Computed values

YZr2N3 [I4/mmm], (001) slab / r²SCAN / surface energy 1.35 J m-2
Mg2InPN4 [Pmn21] / r²SCAN / shear modulus 84 GPa / Young's modulus of elasticity 213 GPa
orthorhombic PdS2 / r²SCAN+rVV10 / shear modulus 27 GPa / Young's modulus of elasticity 69 GPa
ZnNi3B4O10 [P1] / derived from displacements and Berry phases for the dielectric response (r²SCAN+U) / mean wavenumber of the polar vibrational modes 151 1/cm
ordered Mg0.5Zn0.5O [P3m1] / the RPA on the rivals' mixture (on r²SCAN's orbitals) / energy above the mixture of competing phases (RPA) 58 meV/atom
Cr2Se3 [P-31c], (2-1-12) surface / r²SCAN / surface energy 0.67 J m-2
Fe7Al3 [R-3m] / r²SCAN / formation energy from the elements -0.14 eV per atom
Bi2CuO4 [P4/ncc] / r²SCAN+U with the gap of HSE06, with independent particles / k (film, λ = 248 nm) 0.36 / n (film, λ = 248 nm) 3.03
CaNiSn [P21/c] / r²SCAN / net spin moment 0.00 Bohr magnetons per atom
Y3Ag2Ga9 [Immm] / r²SCAN / formation energy from the elements -0.49 eV per atom
Sr9Sn3N2 [P-3m1] / r²SCAN / bulk modulus K 35 GPa
ZnBe2Te3 [Cc] / r²SCAN+rVV10 / formation energy from the elements -0.48 eV per atom
BiPtSe [P213] / phonons alone in PBEsol, at 300 K, with spin-orbit coupling / ρph(300 K) with SOC 50.84 μΩ cm / electron MFP at room temperature, SOC included 5.2 nm
beta-Mg3As2 [P-3m1], temperature: 300 / HSE / component of the lattice thermal conductivity tensor along c at room temperature (DFT-HSE06, BTE) 2.10 W/m·K
BiZrO4 [P-1] / r²SCAN / maximum directional lattice thermal conductivity at room temperature from the Boltzmann transport equation with r2SCAN 2.50 W/m·K
La5Ni2Al3 [Cmcm] / r²SCAN / formation energy from the elements -0.42 eV per atom